Computed values

We ran PBE0-D3(BJ) on the gas-phase reaction Pt(CH3)2(cod) → Pt(CH3)(cod) + CH3 (cod: 1,5-cyclooctadiene) (remark: not checked against measurements) and found that its reaction enthalpy ΔrH at T = 298 K is 292.3 kJ/mol and its reaction entropy change, ΔSr, at 298 K and 1 bar is 178 J/(mol K).
When cation-deficient wurtzite Al₀.₇₅Sc₀.₂₅N with 2.08% of cation sites vacant to compensate Zr on 6.25% of cation sites (stress-free, single Al₃₂Sc₁₂Zr₃N₄₈ special quasirandom structure, collective polarization reversal through the hexagonal-BN-like intermediate) is calculated with HSE06 on r2SCAN+rVV10 geometries, the calculated bandgap (at the transition state) is 2.92 eV.